Q: What does r2SCAN+rVV10 give for C17H16N4O2 in P-1?
A: The shortest H–N distance is 1.01 Å, the shortest C–H distance is 1.08 Å, the shortest C–N distance is 1.32 Å, the shortest C–O distance is 1.33 Å and the smallest carbon–carbon separation d_min is 1.39 Å.

Q: What does DFT-r2SCAN give for Ag1 Ga1 Sn1 in Cm?
A: The absorption cross section per unit volume of a small sphere in water from 400 to 700 nm is 7.2 μm²/μm³ and the absorption cross section per unit volume of a small sphere in water from 700 to 1350 nm is 1.9 μm²/μm³.